r2SCAN gives S_Si at the (112)[1-10] STGB in C11b MoSi2 (4.89 at/nm² of solute) a minimum S–Si separation of 2.12 angstrom, a minimum S–Mo separation of 2.42 angstrom, a net Bader charge of the S solute atom of -1.29 e and a segregation-induced normal expansion of the grain boundary, relative to the undecorated boundary of -0.06 angstrom.